First-principles data

## Nb-Co-In-Ga compound Nb4Co4InGa (space group Pmc2_1), superlattice period 2 + 2
MACE-MPA-0 (machine-learned potential) results
K0: 189 GPa

## PtGe2 (platinum digermanide) (space group Fm-3m)
PET-OMAD-S (machine-learned potential) results
K0: 126 GPa

## Pd2AuZn (space group P4/mmm)
DFT (PBEsol) results
K0: 174 GPa

## manganese iron tungsten phosphide MnFeW2P4 (space group P-6m2), superlattice period 2 + 2
PET-OMat-S (machine-learned potential) results
K0: 178 GPa